Q: What does PBEsol ΔSCF on r2SCAN+rVV10 geometries give for a C atom (bonded to 2 O) of intact adsorbed CO2 on am-HfO2 with a surface F concentration of 6.7 at./nm² (surface coverage 0.84 nm⁻²) (remark: its lab check passed, but had no case like this; one small patch, and a learned potential made the glass; the surface is metastable, as it has a lower form; a bond of the surface opens; less sure, as electrons probably drifted into a level that the hole pulls down)?
A: The binding energy Eb of the carbon 1s level with respect to the vacuum level of the surface without adsorbates (calibrated to one measured line) is 296.56 eV.

Task: estimate the r2SCAN ΔSCF on r2SCAN+rVV10 geometries result for a C atom (bonded to 2 H, O and C; one of 4 alike) of intact adsorbed Hf(OEt)4 on amorphous SiO2 surface at a coverage of 4.1 Si-CH3 groups per nm² (surface coverage 0.34 nm⁻²) (remark: its lab check passed, but had no case like this; one small patch, and a learned potential made the glass).
Answer: binding energy Eb of the carbon 1s level with respect to the vacuum level of the surface without adsorbates (calibrated to one measured line) 290.92 eV